Computed values

Q: What does DFT-r2SCAN give for tetragonal SrPd2As2 (strontium palladium arsenide) [I4/mmm]?
A: The atomic volume is 19.9 Å3/atom.

Task: estimate the PET-OMat-S (machine-learned potential) result for monoclinic NaCN [Cc].
Answer: atomic volume 16.9 Å3/atom